First-principles data

formula	symmetry	system	theory	net magnetic moment μ [Bohr magnetons per atom]
C$_{2}$N$_{3}$V$_{3}$Zr$_{2}$	#107	keeping the Zr$_{2}$Nb$_{3}$C$_{2}$N$_{3}$ lattice	PBE	0.17
cubic Co$_{3}$O$_{4}$	-	pressurized to 4.5 GPa	PBEsol	0.00